First-principles data

| crystal | symmetry | system | theory | remark | surface energy σ [J/m^2] |
|---|---|---|---|---|---|
| Sc2PdCu2 | P4/mbm | (101) surface, 12.3 Å film | r2SCAN+rVV10 | - | 1.62 |
| V5Mo7 (100) surface | C2/m | 19.4 Å film | AM05 | doubtful: it includes the strain energy of another functional's geometry | 3.24 |
| WRu2 | I41/amd | (001) surface, 5.9 Å film | HSE06 | doubtful: it includes the strain energy of another functional's geometry | 3.73 |
| Ir3Cu2 (10-11) surface | R-3m | 4.6 Å film | HSE06 | doubtful: it includes the strain energy of another functional's geometry | 2.58 |
| WCr8 (110) surface | I4/mmm | 6.1 Å film | r2SCAN+rVV10 | doubtful: it includes the strain energy of another functional's geometry | 3.96 |
| MgY2Ga2 (100) surface | P4/mbm | 3.7 Å film | LDA | doubtful: it includes the strain energy of another functional's geometry | 1.45 |
| Sc6RuGe2 (10-10) surface | P-62m | 12.5 Å film | r2SCAN | - | 1.26 |
| Ti2Bi | I4/mmm | (100) surface, 6.1 Å film | HISS | doubtful: it includes the strain energy of another functional's geometry | 1.40 |
| Cu2O (101) surface | P4_32_12 | 3.5 Å film | vdW-DF2 | doubtful: it includes the strain energy of another functional's geometry | 0.44 |
| ScZrPSe (11-20) surface | R3m | 3.7 Å film | r2SCAN+rVV10 | - | 1.38 |
| IrCo (11-20) surface | P-6m2 | 5.3 Å film | r2SCAN+rVV10 | - | 3.20 |
| VNiGa | P-6m2 | (11-20) surface, 8.1 Å film | r2SCAN | - | 2.15 |